Calculated properties

Q: What does r²SCAN give for orthorhombic Y6Cu5Ag (Cmmm, orthorhombic)?
A: The stiffness coefficient c44 is 36.5 GPa, the stiffness coefficient c55 is 36.6 GPa and the stiffness coefficient c66 is 34.7 GPa.

Task: estimate the r2SCAN+rVV10 result for monoclinic Y6Sn2BiTe3 (C2/m, monoclinic).
Answer: stiffness coefficient c11 137 GPa, stiffness coefficient c12 20.3 GPa, stiffness coefficient c13 22.9 GPa, stiffness coefficient c22 108 GPa, stiffness coefficient c23 54.7 GPa and stiffness coefficient c33 104 GPa

Task: estimate the r²SCAN result for orthorhombic Hf3RhN (Cmcm, orthorhombic).
Answer: stiffness coefficient c11 286 GPa, stiffness coefficient c12 155 GPa, stiffness coefficient c13 125 GPa, stiffness coefficient c22 280 GPa, stiffness coefficient c23 129 GPa and stiffness coefficient c33 321 GPa

Task: estimate the r²SCAN result for monoclinic MnNi4Sb (C2/m, monoclinic).
Answer: stiffness coefficient c11 268 GPa, stiffness coefficient c12 146 GPa, stiffness coefficient c13 111 GPa, stiffness coefficient c22 229 GPa, stiffness coefficient c23 133 GPa and stiffness coefficient c33 234 GPa